Simulation summary

When trigonal Sn2SiS2Se4 (P3m1) (3 GPa) is calculated with r2SCAN+D3(BJ), the lowest optical phonon at the zone centre (negative if imaginary) is 27.92 cm⁻¹.
When GaAsO3 (R3m) is calculated with HSE06, the formation energy is -1.53 eV/atom.
When ZrMn2O6 (P-31m) (on the lattice of TiMn2O6) is calculated with HSE06, the magnetic moment is 0.67 μB/atom.
When trigonal intermetallic NbW5 (P-3m1) is calculated with LDA, the volume is 15.7 Å³/atom.
When SrBi2O6 (P-31m) (at 3 GPa) is calculated with PBE0, the calculated smallest direct gap is 3.709 eV.
When trigonal strontium silver oxide (SrAg2O2) (P-3m1) is calculated with SevenNet-0 (machine-learned potential), the formation energy is -1.07 eV/atom.
We ran HSE06 on rhombohedral ordered In0.6Al0.4As (R3m) (4 GPa) and found that its calculated band gap is 1.33 eV.
We ran PET-OMAD-S (machine-learned potential) on tetragonal barium gallium tantalum oxide (Ba2GaTaO6) (P4/mmm) (remark: without LO-TO splitting) and found that its highest zone-center phonon is 691 cm-1.
When K2Cd2OSe2 (C2/m) (-1.5% biaxial strain in the (010) plane) is calculated with HSE06, the calculated band gap is 2.40 eV.
We ran r2SCAN on La4C4S3O (Cm) and found that its mean distance from O to its 4 nearest neighbours is 2.535 Å and its mean distance from S to its 4 nearest neighbours is 2.860 Å.
When ScAlPAs (R3m) (-0.5% biaxial strain in the (11-20) plane) is calculated with AM05, the calculated smallest direct gap is 1.478 eV.
When rhombohedral YCd2PO6 (R-3) is calculated with PBEsol, the bulk modulus is 187 GPa.
We ran r2SCAN+D3(BJ) on triclinic CdHg5S2Se4 (P1) (+0.5% biaxial strain parallel to (001)) and found that its calculated band gap is 0.00 eV.
We ran r2SCAN on monoclinic titanium molybdenum nitride (Ti2Mo2N3) (C2/m) and found that its mean distance from the Mo site to its 4 nearest neighbours is 2.144 Å.
When orthorhombic cesium mercury gallium selenide (CsHg2GaSe4) (I222) is calculated with r2SCAN+D4, the mean electronic relative permittivity is 5.230 and the long-wavelength refractive index (mean over directions) is 2.287.
We ran PBEsol on tetragonal intermetallic Ti2MoZn3 (P4/mmm) and found that its lowest optical phonon at the zone centre (negative if imaginary) is 95.56 cm⁻¹, its resistivity from phonons at 300 K (along c) is 64.17 μΩ cm, its electron-phonon coupling constant λ is 0.737 and its electrons' mean free path at 300 K is 5.104 nm.
When monoclinic BaCuSi2P3 (P21/m) is calculated with MACE-MPA-0 (machine-learned potential), the formation energy is -0.45 eV/atom.
When Sb4Al4NAs7 (R3m) is calculated with N12, the formation energy is 0.05 eV/atom.
When rhombohedral ordered Cd0.5Zn0.5S (R3m) (+4.5% shear, axes [0001] and [11-20]) is calculated with PBEsol (remark: doubtful), the static dielectric constant is 9.7.
We ran EAM (force field) on monoclinic intermetallic AuAg2 (C2/m) (-1.5% biaxial strain parallel to (001)) and found that its volume is 16.8 Å³/atom.
We ran HSEsol+SOC on tetragonal zirconium hafnium copper nitride (ZrHf2CuN) (P4/mmm) and found that its volume is 16.4 Å³/atom.
When trigonal Zr6CO2 (P-31m) is calculated with PBEsol, the formation energy is -1.48 eV/atom.
We ran PBEsol on tetragonal cesium gold chloride (Cs2AuCl) (P4/mmm) and found that its hole mass (harmonic mean over directions) is 0.511 m_e, its shear modulus (Hill average) is 9.90 GPa, its Young's modulus (Hill average) is 24.80 GPa, its elastic constant C11 is 28.90 GPa and its elastic constant C12 is 9.95 GPa.
When tetragonal intermetallic Ti4Fe (I4/m) is calculated with HSE06, the bulk modulus is 144 GPa.
When cubic intermetallic Rh3In (Pm-3m) is calculated with PBEsol+DMFT, the calculated band gap is 0.00 eV.
When OsRuAs4 (P2/m) is calculated with PBEsol, the elastic Debye temperature is 453.4 K.
We ran HLE17 on hexagonal ordered Ge0.5Sn0.5 (P-6m2) (lattice fixed to that of SiSn) and found that its calculated band gap is 0.00 eV.
When rhombohedral In7As2Sb5 (R3m) (under uniaxial strain of +1.5% in the [11-20] direction, other dimensions fixed) is calculated with HSE06, the calculated band gap is 0.00 eV.
When HfMoSi (Fmmm) is calculated with vdW-DF3-opt2, the calculated band gap is 0.00 eV.
When triclinic CoSnCl4F2 (P-1) is calculated with HSE06 (remark: doubtful: it includes the strain energy of another functional's geometry), the energy of mixing from CoSnF6 and CoSnCl6 in the R-3 structure is 27.66 meV/atom.
We ran rSCAN on tetragonal aluminum phosphide (AlP) (P42/mnm) (+0.5% biaxial strain parallel to (100)) and found that its calculated band gap is 2.11 eV. When unstrained AlP (zincblende, F-43m) is measured, the band gap is 2.45 eV (298 K, indirect).
When monoclinic ordered ZnSnS1.5Se0.5 (Cm) is calculated with r2SCAN (remark: doubtful: it relaxed to a cell whose proportions differ from the given one's by over 8%), the volume is 27.3 Å³/atom.